According to r2SCAN, Fe6ZnSi (R-3m) has a volume of 11.7 A^3/atom.